Calculated properties

InP [F-43m], ordered alloy with B on 1 of 8 In sites, neutral In7BP8 cell of symmetry F-43m, in tension along [111], other stresses relaxed | r2SCAN (remark: the structure may change to another form before the highest stress) | minimum B–P distance at maximum stress among atoms that are neighbors in the unstrained crystal 1.99 Å | d_max(B–P) at peak stress over pairs that are neighbors at zero strain 4.15 Å | minimum In–P distance at maximum stress among atoms that are neighbors in the unstrained crystal 2.46 Å | d_max(In–P) at peak stress over pairs that are neighbors at zero strain 3.03 Å